| Formula | Case | Functional | Remark | Result |
|---|---|---|---|---|
| hydroxylated alpha-Al₂O₃ (0001) carrying 15.3 × 10¹⁴ bridging OH/cm² | band of the Al-O stretch of OH bonded to two Al (mixed with the bend of OH bonded to two Al; 2 modes per cell) at the reacting site before the step O-H* + O-Hf(OH)3* → (O)2Hf(OH)2* + H2O (earlier: HfCl4 binds at O-H and loses Cl as HCl, then H2O replaces the grafted group's Cl with OH, releasing HCl (three times)), computational cell 1.4 nm² in area | PBEsol | - | mean length of the stretching bonds 1.815 Å |
| α-quartz SiO₂(0001), bare and siloxane-reconstructed | band of the N-C stretch of CH2 bonded to C and N (mixed with the antisymmetric Si-N stretch of N bonded to two C and two Si; the 3rd highest in wavenumber of 3 such; one mode per cell) at the reacting site after the step Hf(NEtMe)4 → Hf(NEtMe)3* + NEtMe*, computational cell 1.4 nm² in area | r2SCAN+rVV10 | the product may have lower forms | mean length of the stretching bonds 1.563 Å; Cartesian force constant between the bond's two atoms (along the bond) 6.3 eV/Å² |
| ZrO₂(001) (monoclinic, hydroxylated, 7.5 bridging OH/nm²) | band of the O-H stretch of OH bonded to two Zr (3 modes per cell) at the reacting site before the step O-H* + MoO2Cl2 → O-MoO2Cl* + HCl, computational cell 1.1 nm² in area | PBEsol | - | mean length of the stretching bonds 0.972 Å |
| bare Co(0001) | band of the Co-S stretch of S bonded to C and three Co (mixed with the skeletal bend at S bonded to C and three Co; skeletal bend at Co bonded to 9 Co and S; the higher in wavenumber of 2 such; one mode per cell) at the reacting site after the step EtSH → SEt* + H* (EtSH dissociates at a bond to H), 0.8 nm² cell | PBEsol | the product may have lower forms | mean length of the stretching bonds 2.137 Å |
| β-Si3N4(0001) with 6.0 NH2 and 6.0 NH per nm² | band of the antisymmetric Si-N stretch of NH bonded to two Si (2 modes per cell) at the reacting site before the step N-H* + HfBr4 → N-HfBr3* + HBr, 1.5 nm² cell | rev-vdW-DF2 | - | mean length of the stretching bonds 1.718 Å |
| (1̄11) facet of monoclinic HfO₂ hydroxylated to 2.3 terminal and 2.3 bridging OH sites per nm² | band of the O-H stretch of OH bonded to Hf (one mode per cell) at the reacting site before the step O-H* + O-MoO2Cl* → (O)2MoO2* + HCl (earlier: MoO2Cl2 binds at O-H and loses Cl as HCl), computational cell 1.3 nm² in area | PBEsol | other bonds also changed, which the equation doesn't show | mean length of the stretching bonds 0.972 Å |
| otherwise H-covered Si(001)-2×1 | band of the antisymmetric Si-C stretch of C bonded to four Si (mixed with the Si-Cl stretch of Cl bonded to Si; the lower in wavenumber of 2 such; one mode per cell) at the reacting site after the step SiH2Cl2(g) → SiH2Cl* + Cl* (at the two atoms of one dimer (bare Si and bare C)), 2.4 nm² cell | PBEsol | the product may have lower forms | mean length of the stretching bonds 1.979 Å |
| adsorbate-free Mo(110) | band of the symmetric C-H stretch of CH3 bonded to C (2 modes per cell) at the reacting site after the step AlMe2(OiPr) → AlMe(OiPr)* + Me*, computational cell 1.1 nm² in area | rev-vdW-DF2 | the product may have lower forms | mean length of the stretching bonds 1.103 Å |
| adsorbate-free W(110) | band of the symmetric Mo-C stretch of C bonded to Mo and O (one mode per cell) at the reacting site after the step Mo(CO)6 → Mo(CO)5* + CO*, computational cell 1.1 nm² in area | r2SCAN+rVV10 | the product may have lower forms | mean length of the stretching bonds 2.036 Å; Cartesian force constant between the bond's two atoms (along the bond) 6.7 eV/Å²; share of the named motion in the band 55 % |
| (2×2)-O/Ru(0001), 0.25 ML in hcp hollow sites | band of the C-H stretch of CH2 bonded to C and Ru (the higher in wavenumber of 2 such; one mode per cell) at the reacting site after the step Pt(MeCp)Me3 → C9H15Pt* + H* (Pt(MeCp)Me3 dissociates at a C-H bond of the ring's methyl), computational cell 1.0 nm² in area | rev-vdW-DF2 | the product may have lower forms | mean length of the stretching bonds 1.103 Å |
| amorphous InGaZnO4 with 6.9 OH per nm² | band of the Si-H stretch of SiH2 bonded to N and O (the higher in wavenumber of 2 such; one mode per cell) at the reacting site before the step O-SiH2(NEt2)* + H2O → O-SiH2(OH)* + HNEt2 (earlier: SiH2(NEt2)2 binds at O-H and loses NEt2 as HNEt2), 1.2 nm² cell | rev-vdW-DF2 | one small patch, and a learned potential made the glass | mean length of the stretching bonds 1.496 Å |
| AlN(101̄0) surface with each top-layer Al capped by one NH₂ and each top-layer N by one H | band of the antisymmetric N-H stretch of weakly hydrogen-bonded NH2 bonded to Al (2 modes per cell) at the reacting site before the step N-H* + N-Hf(NH2)3* → (N)2Hf(NH2)2* + NH3 (earlier: HfCl4 binds at N-H and loses Cl as HCl, then NH3 replaces the grafted group's Cl with NH2, releasing HCl (three times)), computational cell 0.9 nm² in area | r2SCAN+rVV10 | - | mean length of the stretching bonds 1.013 Å; Cartesian force constant between the bond's two atoms (along the bond) 41.5 eV/Å²; hydrogen-bond length from H to N 2.29 Å |